Calculated properties

## Ca2CrN3 (P-1), (010) surface, ending in Ca over N, from the bulk band edges
HSE06 results
remark: The ionisation energy lies outside the usual range, so it may be wrong
electron affinity: 0.14 eV

## B2 Fe2 O5 (P-1, #2), (10-2)-oriented surface, terminated by O over O and Fe2B2O, from the bulk band edges
HSE06 results
electron affinity: 1.62 eV

## Ge2 Mn1 O7 Sr2 (P-421m, #113), (110)-oriented surface, terminated by GeO over 2 O, from the bulk band edges
HSE06 results
electron affinity: 2.09 eV

## Ca2 Co1 O6 Sb1 (P21/c, #14), (010)-oriented surface, terminated by 2 O over Ca, from the bulk band edges
HSE06 results
electron affinity: 4.64 eV

## strontium copper sulfide SrCu2S2 (Pnma, #62), (100)-oriented surface, terminated by S over 2 Sr, from the bulk band edges
HSE06 results
electron affinity: 2.18 eV

## Ce1 K3 P2 S8 (P21/c, #14), (100)-oriented surface, terminated by P over 2 S, from the bulk band edges
r²SCAN+rVV10 results
electron affinity: 3.78 eV

## C2H4LiO5P (P21/c, #14), (001)-oriented surface, terminated by H over LiO, from the bulk band edges
HSE06 results
electron affinity: 1.06 eV

## Na2CrO4·4H2O (P21/c, #14), (010)-oriented surface, terminated by OH over H, from the bulk band edges
r²SCAN results
electron affinity: 3.79 eV